Simulation summary

r2SCAN run on Hf2Ge3Si (Amm2, #38) finished: bulk modulus = 125 GPa
r²SCAN+rVV10 run on CaSb3S3Br5(10-1) slab (Pm, #6) finished: surface energy = 0.21 J/m²
r2SCAN run on LuPd7 intermetallic (Fm-3m, #225), (110) facet finished: surface energy = 1.71 J/m²
a learned potential, on slabs that it relaxed and DFT didn't run on vanadium oxide V4O (P4/nmm, #129) finished: mean surface energy of the equilibrium shape, from slabs that a learned potential relaxed and DFT didn't = 1.96 J/m², share of the equilibrium shape on its main form of face, from slabs that a learned potential relaxed and DFT didn't = 49 %, flatness of the equilibrium shape, from slabs that a learned potential relaxed and DFT didn't = 1.89, elongation of the equilibrium shape, from slabs that a learned potential relaxed and DFT didn't = 1, sphericity of the equilibrium shape, from slabs that a learned potential relaxed and DFT didn't = 0.83
r²SCAN+U run on CoFe7Si4O16 (Pc) finished: shear modulus = 49 GPa, Young's modulus = 132 GPa
r2SCAN run on Ti2MnFe intermetallic (Fm-3m, #225), (100) facet finished: surface energy = 1.94 J/m²
r2SCAN run on Sc2TiTa2N5 (R-3m), (01-18) surface finished: work function = 3.15 eV
vdW-DF3-opt2 run on CuAlP2Se6 (R3, #146) finished: net magnetic moment = 0.00 μB per atom
r²SCAN+rVV10 run on cadmium zinc sulfide CdZnS2 (Pmc2_1, #26) finished: density = 4.56 g/cm³, energy above competing phases = 12 meV/atom, cohesive energy = 3.15 eV/atom
r²SCAN+rVV10 run on Zr3Pb2B4 (P-3m1) finished: formation energy = -0.73 eV per atom
r²SCAN+D3 run on HgCdZn(SH)S2Cl(001) slab (P2_1/m, #11) finished: semilocal ionisation energy = 7.10 eV, semilocal electron affinity = 5.30 eV
HSE06 run on ZnGeMoO6 (P-421m) finished: calculated least direct gap = 5.08 eV, calculated band gap with spin-orbit coupling = 4.99 eV, density = 4.30 g/cm³, energy above competing phases = 154 meV/atom